Computed values

the reaction Mo(CH2CHCH2)Cp(CO)2(g) + 8 HCOOH(g) → Mo(s) + 18 CO(g) + 13 H2(g)
functional: RPBE//rev-vdW-DF2
remark: this method missed its lab check, putting depositions too far uphill
electronic energy change of the reaction, ΔE: 18.13 eV
ΔG_rxn (200 °C, each gas at 1 bar): 0.02 eV
ΔG_rxn (300 °C, each gas at 1 bar): -3.03 eV
ΔG_rxn (400 °C, each gas at 1 bar): -6.10 eV

the reaction Ru(Me-amd)2(CO)2(g) → Ru(s) + 1/2 C2H4(g) + 4 HCN(g) + 2 CO(g) + 3 CH4(g), Me-amd: N,N'-dimethylacetamidinate
functional: RPBE//rev-vdW-DF2
remark: this method missed its lab check, putting depositions too far uphill
electronic energy change of the reaction, ΔE: 4.21 eV
ΔG_rxn (200 °C, each gas at 1 bar): -2.48 eV
ΔG_rxn (300 °C, each gas at 1 bar): -3.71 eV
ΔG_rxn (400 °C, each gas at 1 bar): -4.94 eV